At the PBE level, TiSn2SiO8 (P3m1) (remark: doubtful: it includes the strain energy of another functional's geometry) shows a formation energy referenced to the P3m1 phases of TiSi3O8 and TiSn3O8 of 10.45 meV atom⁻¹.